Computed values

* free-standing wurtzite (P6_3mc) ZnO(0001) slab with 7 cation layers, 2×2 cell, with 2 × (OH⁻ added on the positive face and H⁺ added on the negative face), doped with 2 N for O and 1 O vacancy per 36 Å² cell, dopants in the outermost cation layer at the polarization's positive face: r²SCAN+rVV10 (remark: not checked against measurements; sensitive to the arrangement of H; the k-mesh can miss a band edge) ionisation energy (polarization's positive face) 4.21 eV, ionisation energy (polarization's negative face) 4.02 eV, electron affinity (polarization's positive face) 3.59 eV, electron affinity (polarization's negative face) 3.39 eV, computed band gap (counting any surface states) 0.63 eV
* reaction Ir(acac)(CO)2* → Ir(CH3C(O)CHC(CH2)O)(CO)2* + H* on Ir(100), acac: acetylacetonate: harmonic transition-state theory on optB88-vdW//rev-vdW-DF2 (remark: the same calculation in rev-vdW-DF2 missed its lab check on barriers; it probably has a faster way to split) log10 of the forward rate constant in s⁻¹ (200 °C) 6.6, log10 of the forward rate constant in s⁻¹ (300 °C) 7.7, log10 of the forward rate constant in s⁻¹ (400 °C) 8.5, log10 of the backward rate constant in s⁻¹ (300 °C, per site at unit coverages) 0.3, log10 of the reaction probability per collision from the gas (300 °C) 0.0
* GeSe in non-crystalline form, reaction Ge-Ge + CH3OH → Ge-OCH3 + H-Ge of one molecule with one Ge-Ge bond, scission of a representative 2.72 Å Ge–Ge bond, attacked end attached to 2 Se and 1 Ge, leaving end to 2 Se and 2 Ge at 114°, 115° and 127° relative to the scissile bond: transition-state theory on r²SCAN+rVV10 (remark: not checked against measurements; a learned potential made the glass; may be several orders of magnitude too high; includes a lasting rearrangement of the glass; no tunnelling or back reaction) log10 of the rate per bond in s⁻¹ (in equilibrium with the gas at 1 bar, 25 °C) -27.5
* NiAl (Pm-3m), randomly placed Ag atoms on Al sites, 11.8 per 100 lattice sites, or 24% of the Al sites: PBEsol shortest distance from Ag to the nearest Ag 2.77 Å, shortest distance from Ag to the nearest Al 2.73 Å, shortest distance from Ag to the nearest Ni 2.50 Å, shortest distance from Al to the nearest Al 2.78 Å, shortest distance from Al to the nearest Ni 2.35 Å, shortest distance from Ni to the nearest Ni 2.57 Å
* dititanium nitride (No. 136), substitutional Fe impurity at the Ti site (Fe_{Ti}): RPBE on r²SCAN geometries (remark: not checked against measurements) solution energy (against bulk Fe and bulk Ti) 2.09 eV
* hafnon (hafnium silicate), substitutional Sc impurity at the Hf site (Sc_{Hf}), charge +1, spin 1, about C1 symmetry, nucleus: Si with 4 O at 1.60 to 1.71 Å, 1.71 Å from the atom with the most spin: HSE06 (remark: a lower, rearranged state exists; the isotropic part lacks core polarization) principal ²⁹Si hyperfine value (smallest in size) 12.9 MHz, principal ²⁹Si hyperfine value (middle in size) 13.7 MHz, principal ²⁹Si hyperfine value (largest in size) 14.9 MHz
* HCOO on the COD-covered Ru(0001) surface (1.3 COD nm⁻²), 1.59 nm² cell, cod: 1,5-cyclooctadiene: r²SCAN+rVV10//rev-vdW-DF2 (remark: the same calculation in rev-vdW-DF2 missed its lab check on clean surfaces) formation energy (against H2O(g), CH4(g) and H2(g)) 0.74 eV
* rhombohedral lanthanum aluminate, F-Mg pair (F_{O}–Mg_{Al}), ground-state configuration in each charge state: HSEsol (remark: rough, as the host's stress is far from linear; the supercell may bias an open shell's anisotropy; not checked against measurements) lowest principal value of the elastic dipole (positive if it expands the crystal) (charge +1, Fermi level at the valence band top) 2.7 eV, middle principal value of the elastic dipole (positive if it expands the crystal) (charge +1, Fermi level at the valence band top) 11.9 eV, highest principal value of the elastic dipole (positive if it expands the crystal) (charge +1, Fermi level at the valence band top) 13.7 eV
* reaction Cu(P(CH3)3)(acac)* → Cu(acac)* + P(CH3)3* on Al-terminated θ-CuAl2(001) precovered with 15.9 Al per nm², 1.83 nm² cell, acac: acetylacetonate: RPBE//rev-vdW-DF2 (remark: an adsorbed state may be short-lived; the top lies below the separated reactants or products) activation barrier from the adsorbed reactant -0.07 eV
* reaction Ru(Me-amd)2* + H* → Ru(Me-amd)* + HMe-amd* on Al/Ru-terminated RuAl(110), HMe-amd: N,N'-dimethylacetamidine, Me-amd: N,N'-dimethylacetamidinate: harmonic transition-state theory on RPBE//rev-vdW-DF2 (remark: the saddle is only one stage's, and another may be higher; the barrier may be far too high, as the path may not begin at the reactant's lowest pose; DFT didn't follow the whole path) log10 of the forward rate constant in s⁻¹ (200 °C, per site at unit coverages) -12.7, log10 of the forward rate constant in s⁻¹ (300 °C, per site at unit coverages) -8.1, log10 of the forward rate constant in s⁻¹ (400 °C, per site at unit coverages) -4.9, log10 of the backward rate constant in s⁻¹ (300 °C, per site at unit coverages) -8.7
* A-type lanthanum oxide, N-N pair (N_{O}–N_{O}), charge +2, at a 6-fold site of O and a 4-fold site of O, Cs symmetry, local vibrational mode: the only one, mainly a stretch of N-N: RPBE at r²SCAN's lattice (remark: its lab check passed, but had no case like this) harmonic wavenumber 1448 cm-1
* CuAu-I ordered InGaAs2 (No. 115), Si-Zn pair (Si_{In}–Zn_{Ga}), ordered alloy with In and Ga on alternating (001) layers, whereas the actual alloy is largely random, charge 0, local symmetry C1: r²SCAN mean distance from Si to 4 As neighbours (for the defect's Si, 64-site cell, one k-point) 2.416 Å, net spin moment 0 μB
* NH2/NH-terminated a-Si3N4, reconstructed, then dosed with HF at 3.4 nm⁻², recoil ejection of SiF(NH2) from the surface, 14.58 eV center-of-mass recoil of SiF(NH2) along the outward normal, with its Si atom 2.02 Å below the highest atom and 2 Si-N bonds to the substrate, cell area 1.16 nm², T = 0 K, one trajectory: r²SCAN molecular dynamics (remark: a learned potential made the glass) greatest force pulling the SiF(NH2) back 8.31 eV/Å, rise of the SiF(NH2) at the greatest force 0.920 Å, angle of its flight from the normal (as the SiF(NH2) comes clear) 19 degrees, kinetic energy of its lateral motion (as the SiF(NH2) comes clear) 0.07 eV, kinetic energy of its rotation and vibration (as the SiF(NH2) comes clear) 0.84 eV, kinetic energy of the slab (as the SiF(NH2) comes clear) 2.52 eV
* BAs (F-43m), P on B's site at the B core of the 30° Shockley partial, Burgers vector 1/6⟨112⟩, line along ⟨110⟩, glide plane (111), core structure: glide set, with its core atoms paired along the line, one defect per 13.5 Å of line: HSE06 on r²SCAN geometries (remark: not checked against measurements; includes the potential of a charged line, which depends on the cell) transition level above the bulk valence band (+2/+1, at the core) 0.88 eV
* dissociation step *CH2C(CH2)N → *CH2CN + *CH2 on the (100) facet of HfN terminated by both Hf and N: optB88-vdW//rev-vdW-DF2 (remark: not checked against measurements) reaction energy (each species adsorbed separately) 0.59 eV
* amorphous 3:2:1 indium-gallium-zinc oxide, O atom (of a hydroxyl; neighbours Ga at 1.92 Å (which has 4 O), In at 2.17 Å (6 O), In at 2.46 Å (6 O); H at 0.998 Å; 1.0 Å from the defect) at interstitial H (charge +1; as a hydroxyl; nearest metals Ga at 2.5 Å, In at 2.6 Å, Ga at 2.6 Å, In at 2.7 Å and In at 2.8 Å): r²SCAN ΔSCF (remark: a learned potential made the glass; without the cell's charged background, about 0.2 eV higher per unit of positive charge) core-level O 1s binding-energy shift (relative to its element's mean in the defect-free film) 1.46 eV
* amorphous 1:1:2 indium-gallium-zinc oxide, O atom (bonded to 1 Ga and 3 Zn; 3.06 Å from the defect) (the higher in coupling of 2 such) at interstitial H (charge -1; as H on metal; nearest metals Zn at 1.6 Å, In at 1.9 Å, Ga at 2.5 Å, Ga at 3.0 Å and Ga at 3.4 Å): r²SCAN (remark: such values missed their lab check; a learned potential made the glass; usually not the lowest form at this charge; includes a lasting rearrangement of the glass) quadrupole coupling C_Q of ¹⁷O -1.36 MHz, field-gradient asymmetry η 0.79
* near-interface Ga dangling bond backed by three N, SiO2 on the polar faces of Al0.25Ga0.75N, 0.6 Å into the Al0.25Ga0.75N from interface 1, the metal face, (0001), of Al0.25Ga0.75N against SiO2, total charge 0, reaction: among the atoms of Ga-H + HCl, a step that breaks Ga-O, Ga-H and Cl-H and forms Al-Cl and H-H: HISS (remark: one path at one site in one model; an end point may not be fully relaxed; may include a change elsewhere in the stack; the path dips below its end; not checked against measurements) energy of the final state relative to the neutral passivated site alone and HCl in the gas -0.54 eV
* single chromium atom supported on bare m-ZrO2(-111): rev-vdW-DF2 (remark: the same calculation in r2SCAN+rVV10 missed its lab check on metal adatoms) adsorption energy from the free atom (negative if bound) -1.465 eV
* ZB indium arsenide, substitutional B impurity at the As site (B_{As}), charge state -2: r²SCAN + T-matrix (remark: not checked against measurements; the defect's scattering is probably a little low; a charged defect's resonance can depend on the cell's size; the host's gap nearly or wholly closes in this functional) lowest resonant phonon-scattering frequency (sharp or broad, from the scattering phase shifts) 2.4 THz
* SF6 over fluorinated c-Y2O3(111) (bixbyite, 3.1 F_br per nm²), molecular adsorption, coverage 0.52 nm⁻²: r²SCAN+rVV10 shortest bond from adsorbate F to surface Y 2.76 Å, largest change in S-F bond length on adsorption 0.018 Å
* single interstitial Nb atom in a-Si3N4, charge +3 e, most stable site in each amorphous cell, cell-averaged: r²SCAN (remark: this method missed its lab check; a learned potential made the glass; the guest binds to a flaw of the glass in some cells) distance from Nb to its nearest atom 1.99 Å
* single gas-phase pair of neutral Re and Tl atoms, energetically lowest electronic state obtained: scalar-relativistic r²SCAN highest occupied orbital energy (1.6 Å apart) -4.56 eV, highest occupied orbital energy (1.8 Å apart) -4.50 eV, highest occupied orbital energy (2 Å apart) -4.45 eV, highest occupied orbital energy (2.2 Å apart) -4.17 eV, highest occupied orbital energy (2.4 Å apart) -4.35 eV, highest occupied orbital energy (2.6 Å apart) -4.00 eV
* gaseous La(OAc)3, name: tris(acetato)lanthanum: binary-encounter-Bethe (BEB) theory on G0W0 levels//ωB97X-D3(BJ) (remark: not checked against measurements) electron-impact ionization rate coefficient (Maxwellian electrons, kT = 2 eV) 3.9e-16 m³/s, electron-impact ionization rate coefficient (Maxwellian electrons, kT = 3 eV) 3.8e-15 m³/s, electron-impact ionization rate coefficient (Maxwellian electrons, kT = 5 eV) 2.8e-14 m³/s, electron-impact ionization rate coefficient (Maxwellian electrons, kT = 10 eV) 1.7e-13 m³/s
* N diffusion along the coincidence interface of Ru(0001) with N-terminated WC-type TaN(0001), periodic interface cell with 16:13 surface cells, 13.9° between the lattices, TaN strain 2.2% × 2.2%: RPBE (remark: the same calculation in r2SCAN missed its lab check; an idealized interface; some host atoms leave their sites in the lowest form) migration barrier of the interstitial N (along [2-1-10]) 1.10 eV, migration barrier of the interstitial N (along [01-10]) 1.10 eV
* α-quartz silica, Al-H pair (Al_{Si}–H_{i}), net spin moment: 0 μB for charge 0, 1 μB for charge -1: r²SCAN (remark: one charge is never the lowest (negative U); such energies were too low in their lab check) vertical photoionization energy (electron release from charge -1) 5.70 eV, vertical emission energy if radiative (hole capture at charge -1) 0.91 eV
* H2O2 adsorbed on the Pt(111) surface: detailed balance with unit sticking on r²SCAN+rVV10//rev-vdW-DF2 (remark: the same calculation in rev-vdW-DF2 missed its lab check on binding energies; some starts fell apart, so it may be short-lived) log10 of the desorption rate constant in s⁻¹ (200 °C) 8.9, log10 of the desorption rate constant in s⁻¹ (300 °C) 10.0, log10 of the desorption rate constant in s⁻¹ (400 °C) 10.7
* a shorted capacitor of polar (Pca21) ZrO2 (001) between CoAl(110) electrodes, 8 cation planes thick, CsCl-type CoAl strained to fit the film, abrupt single-domain model, polarization counted from cubic fluorite: PBEsol on r²SCAN+rVV10 geometries (remark: not checked against measurements; the electrode is strained by up to 6.5%; sensitive to spin) out-of-plane electric field in the film (negative if it opposes the polarization) 6.0 MV/cm
* Si(100)-2×1 surface saturated with H–Si–Si–NH2 dimers, all oriented the same way within a row, C atom (bonded to 3 H and N; one of 8 alike) of intact adsorbed Zr(NMe2)4, adsorption density 0.85 nm⁻²: r²SCAN on r²SCAN+rVV10 geometries Bader charge of C (ground state) 0.41 e, Bader charge of C (with the core hole, counting its charge) -0.74 e, adsorbate's gain of Bader electrons with the core hole (which overstates the charge transfer) 0.10, range of the initial-state C 1s shifts over the like atoms (highest less lowest) 0.37 eV
* IGZO (No. 10), Mg-N pair (Mg_{Zn}–N_{O}), ordered-cation cell, O site, neighbours 2 Ga + 2 Zn, d_avg = 1.99 Å, M = 1 μB (q = +2), M = 0 μB (q = +1), metastable at q = +1: HSE06 (remark: one charge is never the lowest (negative U); the pair isn't bound at some charges; such barriers missed their lab check, and real ones can be far lower) classical capture barrier from the configuration-coordinate curves (electron capture at charge +2) 0.01 eV, Marcus capture barrier (electron capture at charge +2) 0.01 eV, classical capture barrier from the configuration-coordinate curves (hole capture at charge +1) 0.01 eV, Marcus capture barrier (hole capture at charge +1) 0.01 eV
* ZB gallium arsenide, Te-H pair (Te_{As}–H_{i}), ground-state configuration in each charge state: HSE06 (remark: the pair may not be bound) change in formation energy at a hydrostatic volume change of -1.5% (charge +2, Fermi level at the valence band top) 190 meV, change in formation energy at a hydrostatic volume change of +1.5% (charge +2, Fermi level at the valence band top) -183 meV, change in formation energy at -2% biaxial strain in the (001) plane in the most favourable orientation (charge +2, Fermi level at the valence band top) 421 meV, change in formation energy at +2% biaxial strain in the (001) plane in the most favourable orientation (charge +2, Fermi level at the valence band top) -24 meV, change in formation energy at -1% strain under uniaxial stress along [110] in the most favourable orientation (charge +2, Fermi level at the valence band top) 177 meV, change in formation energy at +1% strain under uniaxial stress along [110] in the most favourable orientation (charge +2, Fermi level at the valence band top) -20 meV
* a free-standing (011) film of 8 cation layers cut from polar orthorhombic (Pca21) Hf0.5Zr0.5O2, polar axis c, Hf and Zr in alternate planes, at -3% biaxial strain, bare: one-shot HSE06 on r²SCAN+rVV10 orbitals and geometries (remark: not checked against measurements; it may have no barrier to the lower form; only metastable; the k-mesh can miss a band edge) electron affinity (from the bulk band edge, polarization's positive face) 1.49 eV, electron affinity (from the bulk band edge, polarization's negative face) 2.95 eV